Simulation summary

reaction RuCp(CO)2* → Ru(CO)2* + (Cp)* on Ru(0001) | harmonic transition-state theory on optB88-vdW//rev-vdW-DF2 (remark: the same calculation in rev-vdW-DF2 missed its lab check on barriers; a much lower path may exist; DFT didn't follow the whole path) | log10 k_f(200 °C) in s⁻¹: 2.7 | log10 k_f(300 °C) in s⁻¹: 4.6 | log10 k_f(400 °C) in s⁻¹: 6.0 | 300 °C reverse rate constant per site at unit coverages, log10(k/s⁻¹): 3.3